Computed values

1. SnTe<sub>4</sub>W (Cm, no. 8): rVV10 atomic volume 30.5 Å³ per atom
2. CoNiRhRu (Cmm2, no. 35): PBEsol mean density of states in a window of roughly ±0.2 eV centred on E<sub>F</sub> 1.800 states/eV per atom, mean Fermi speed 2.307 10⁵ m/s, spin polarization near E<sub>F</sub> -28.32 %, largest on-site spin moment 1.747 μ_B
3. AlHg<sub>2</sub>La (Fm-3m, no. 225): r²SCAN longitudinal acoustic velocity (polycrystalline average) 2.664 km/s, v<sub>t</sub> (polycrystal) 0.543 km/s, Debye temperature (elastic) 63.73 K
4. O<sub>10</sub>YZr<sub>4</sub> (I4/m, no. 87), [110], [001] shear strain component = +3%: PBEsol mean density of states in a window of roughly ±0.4 eV centred on E<sub>F</sub> 0.511 states/eV per atom, E<sub>strain</sub> 2.045 meV per atom, τ<sub>shear</sub> 1.943 GPa
5. AuCsSe<sub>2</sub> (P4/mbm, no. 127), at 1.5 gigapascals: AK13 hole conductivity effective mass (directional harmonic mean) 1.402 m_0
6. Bi<sub>2</sub>S<sub>2</sub>Te (R3m, no. 160): RPA@r2SCAN (remark: doubtful: it includes the strain energy of another functional's geometry) ΔH<sub>f</sub> -0.40 eV per atom
7. oxygen (P4<sub>2</sub>/mnm, no. 136), at 1.5 gigapascals: r²SCAN largest on-site spin moment 0.660 μ_B
8. WAu5 (P-62m): PBEsol (remark: doubtful: two programs disagree under PBEsol) refractive index at 193 nm 1.308